| Crystal | Space group | Case | Method | Remark | Result |
|---|---|---|---|---|---|
| AsBa$_{2}$Pt$_{6}$Si | R$\bar{3}$m, rhombohedral | - | r²SCAN | - | average DOS within approximately ±0.2 eV of the Fermi level 0.385 states/eV per atom |
| (001) GeHfMo surface | Pnma, orthorhombic | 8.3 Å film | PBEsol | - | average DOS within approximately ±0.2 eV of the Fermi level 0.589 states/eV per atom |
| CO$_{2}$Zr$_{6}$ | - | (10$\bar{1}$0) slab, about 15 Å thick (on the ordered crystal's own axes) | LDA | - | average DOS within approximately ±0.2 eV of the Fermi level 0.836 states/eV per atom |
| CaLaYAg | P4mm | (110) surface, 5.1 Å film | r²SCAN | - | average DOS within approximately ±0.2 eV of the Fermi level 1.022 states/eV per atom |
| O$_{4}$RuW | Cmmm, orthorhombic | - | rev-vdW-DF2 | - | average DOS within approximately ±0.2 eV of the Fermi level 0.495 states/eV per atom |
| (100) CoNiTa surface | I4mm, tetragonal | 6.2 Å film | PBEsol | - | average DOS within approximately ±0.2 eV of the Fermi level 0.960 states/eV per atom; spin polarization around the Fermi energy -14.52 %; largest atomic spin magnetic moment 0.744 μ_B |
| WMo | Amm2 | (010) surface, 8.9 Å film | r²SCAN | doubtful | average DOS within approximately ±0.2 eV of the Fermi level 0.828 states/eV per atom |
| Al$_{2}$NiTi | - | (001) slab, about 12 Å thick (on the ordered crystal's own axes), with Ag for the outermost Al | HSE06 | - | average DOS within approximately ±0.2 eV of the Fermi level 0.322 states/eV per atom |
| (110) Al$_{2}$TiV surface | P4/mmm, tetragonal | 3.8 Å film | r2SCAN+rVV10 | - | average DOS within approximately ±0.2 eV of the Fermi level 0.471 states/eV per atom; spin polarization around the Fermi energy -10.21 %; largest atomic spin magnetic moment 0.829 μ_B |
| L12 Ir$_{3}$Ti | Pm$\bar{3}$m, cubic | - | r2SCAN+rVV10 | - | average DOS within approximately ±0.2 eV of the Fermi level 0.636 states/eV per atom; avg. Fermi velocity v$_{F}$ 4.972 10⁵ m/s |
| Zr3TiSe2Te6 | P2/m | sheet, 1 layer | r2SCAN+D3(BJ) | - | average DOS within approximately ±0.2 eV of the Fermi level 0.264 states/eV per atom |
| (0001) Al$_{2}$Ga$_{2}$Rh$_{3}$ surface | R$\bar{3}$m, rhombohedral | 6.7 Å film | HISS+SOC | - | average DOS within approximately ±0.2 eV of the Fermi level 0.422 states/eV per atom |
| V3Cr5 | P4/mmm | (110) surface, 10.1 Å film | MS-B86bl | - | average DOS within approximately ±0.2 eV of the Fermi level 0.895 states/eV per atom |
| Ta4W5 | P-3m1 | (10-10) surface, 7.8 Å film | HSE06 | - | average DOS within approximately ±0.2 eV of the Fermi level 0.730 states/eV per atom |
| MoNbS$_{2}$Se$_{2}$ | Cm, monoclinic | 2D sheet, 1 layer | HSE06+D3(BJ) | - | average DOS within approximately ±0.2 eV of the Fermi level 0.326 states/eV per atom |
| (11$\bar{2}$0) HfInSe$_{2}$ surface | R3m, rhombohedral | 5.4 Å film | HSE06 | - | average DOS within approximately ±0.2 eV of the Fermi level 0.099 states/eV per atom |
| Ni$_{2}$SnY$_{2}$ | - | (010) slab, about 11 Å thick, with Pd for the outermost Ni | HISS | - | average DOS within approximately ±0.2 eV of the Fermi level 0.431 states/eV per atom |
| (11$\bar{2}$0) Ca$_{2}$Ga$_{2}$LaZn$_{2}$ surface | R$\bar{3}$m, rhombohedral | 6.6 Å film | r2SCAN+D3(BJ) | - | average DOS within approximately ±0.2 eV of the Fermi level 0.833 states/eV per atom |
| BiSc$_{3}$Te$_{2}$ | - | (001) slab, about 12 Å thick (on the ordered crystal's own axes), with S for the outermost Te | r²SCAN | - | average DOS within approximately ±0.2 eV of the Fermi level 0.888 states/eV per atom |
| (101) BaIn$_{3}$Sr$_{2}$ surface | P4/mmm, tetragonal | 7.7 Å film | optB88-vdW | - | average DOS within approximately ±0.2 eV of the Fermi level 0.637 states/eV per atom |
| (100) Ir$_{8}$Rh surface | I4/mmm, tetragonal | 12.2 Å film | HSE06 | - | average DOS within approximately ±0.2 eV of the Fermi level 0.851 states/eV per atom |
| (110) Al$_{5}$CoMn$_{4}$ surface | P4/mmm, tetragonal | 3.9 Å film | HSE06 | - | average DOS within approximately ±0.2 eV of the Fermi level 0.317 states/eV per atom; spin polarization around the Fermi energy -20.14 %; largest atomic spin magnetic moment 4.130 μ_B |
| Ru$_{5}$Sc$_{4}$W | P4/mmm, tetragonal | - | HISS | - | average DOS within approximately ±0.2 eV of the Fermi level 0.318 states/eV per atom |
| MoO$_{2}$ | - | (110) slab, about 10 Å thick, with S for the outermost O | rev-vdW-DF2 | - | average DOS within approximately ±0.2 eV of the Fermi level 0.560 states/eV per atom |
| (100) AsScTe surface | P4/nmm, tetragonal | 9.7 Å film | r²SCAN | - | average DOS within approximately ±0.2 eV of the Fermi level 0.464 states/eV per atom |
| RhCo5Ni2 | Pmmn | (100) surface, 10.1 Å film | PBEsol | - | average DOS within approximately ±0.2 eV of the Fermi level 0.982 states/eV per atom; spin polarization around the Fermi energy -59.86 %; largest atomic spin magnetic moment 1.870 μ_B |
| (100) GeSi$_{3}$W$_{2}$ surface | P2$_{1}$/m, monoclinic | 9.1 Å film | PBEsol | - | average DOS within approximately ±0.2 eV of the Fermi level 0.474 states/eV per atom |
| (110) IrNiSi surface | F$\bar{4}$3m, cubic | 3.8 Å film | v2-sregTM | - | average DOS within approximately ±0.2 eV of the Fermi level 1.229 states/eV per atom |
| (110) BiHfZr surface | I4mm, tetragonal | 13.2 Å film | r²SCAN | - | average DOS within approximately ±0.2 eV of the Fermi level 0.991 states/eV per atom |
| (11$\bar{2}$0) As$_{2}$GaIn surface | R$\bar{3}$m, rhombohedral | 5.8 Å film | PBEsol | - | average DOS within approximately ±0.2 eV of the Fermi level 0.412 states/eV per atom |
| Se | - | (001) film, about 11 Å thick, with S for the outermost Se | HSE12s | - | average DOS within approximately ±0.2 eV of the Fermi level 0.146 states/eV per atom |
| (110) Al$_{3}$Co$_{2}$Cu surface | P4/mmm, tetragonal | 10.0 Å film | PBEsol | - | average DOS within approximately ±0.2 eV of the Fermi level 0.498 states/eV per atom; spin polarization around the Fermi energy -11.04 %; largest atomic spin magnetic moment 0.605 μ_B |